DFT results

* BaZrN2 in I-42d, No. 122: DFT (r2SCAN) net spin moment 0.00 μB/atom
* Na21CdZr12O35(NO2) in Pm, No. 6: hybrid DFT (HSE06) net spin moment 0.00 μB/atom
* AlV2O4 in I-4m2, No. 119: hybrid DFT (HSE06) net spin moment 0.00 μB/atom
* Fe3Ti2O8 in Cmc21, No. 36: r2SCAN+U (remark: the magnetic order is undecided) net spin moment 0.00 μB/atom
* Zr2Nb3Fe7 in P-3m1, No. 164: DFT (PBEsol) net spin moment 0.00 μB/atom
* Pt3Ge5 in P21, No. 4: DFT (r2SCAN) net spin moment 0.00 μB/atom
* LuGa3O6 in P21/c, No. 14: DFT (r2SCAN) net spin moment 0.00 μB/atom
* P3N5 in P21/c, No. 14: DFT (r2SCAN) net spin moment 0.00 μB/atom
* full-Heusler Fe2TiSb: DFT (r2SCAN) net spin moment 0.00 μB/atom
* BiAlO3 in Pcca, No. 54: DFT (r2SCAN) net spin moment 0.00 μB/atom
* CoNbTe2 in P21/c: r2SCAN+rVV10 net spin moment 0.00 μB/atom
* Ca2Y3Bi3 in P63/mcm, No. 193: r2SCAN+rVV10 (remark: the magnetic order is undecided) net spin moment 0.19 μB/atom
* CaTa2Ni4 in C2/m: DFT (r2SCAN) (remark: the magnetic order is undecided) net spin moment 0.01 μB/atom
* GeMo2O7 in Pnma, No. 62: r2SCAN+rVV10 (remark: the magnetic order is undecided) net spin moment 0.04 μB/atom
* NaIrSi in P4/nmm: r2SCAN+rVV10 net spin moment 0.00 μB/atom
* ZrNiCu2 in P4/mmm, No. 123: DFT (r2SCAN) net spin moment 0.00 μB/atom
* ZnNi3S4 in R-3m: r2SCAN+rVV10 net spin moment 0.00 μB/atom
* Cr2GeC MAX phase in P63/mmc: DFT (r2SCAN) net spin moment 0.00 μB/atom
* HfMo2O6 in P42/mnm: DFT (r2SCAN) net spin moment 0.44 μB/atom
* Au2O in Pn-3m: DFT (r2SCAN) net spin moment 0.00 μB/atom
* Ti2Mn2CoSn in P-3m1: DFT (r2SCAN) net spin moment 0.85 μB/atom
* LiBC7 in Pnma, No. 62: BEEF-vdW net spin moment 0.00 μB/atom
* Bi3InTe6 in P-3m1: r2SCAN+rVV10 net spin moment 0.00 μB/atom
* CoAl2 in P4/mmm: DFT (r2SCAN) net spin moment 0.00 μB/atom